First-principles data

LaNi₄Rh (space group Cmmm, orthorhombic)
functional: r2SCAN
volume per atom: 14.7 A^3/atom

Au₂Ba₃Ge₄Pd₂ (space group Immm, orthorhombic)
functional: r2SCAN
ΔEf: -0.72 eV/atom

Au₅Ca₂Ga₂ (space group P4/mmm, tetragonal)
functional: r2SCAN
ΔEf: -0.58 eV/atom

CeHf3O8 (space group P1)
functional: r²SCAN + spin-orbit coupling
magnitude of the valence-band spin splitting: 2 meV
coefficient α of the SOC-induced valence-band spin splitting: 0.07 eV Å
energy separation of the spin-split conduction bands: 50 meV